At the LDA level, V3Zn (P4/mmm) (on the lattice of V3Al) shows an electronic density of states near the Fermi level (within about 0.2 eV) of 0.985 states/eV per atom and an average band velocity magnitude at E_F of 2.562 10⁵ m/s.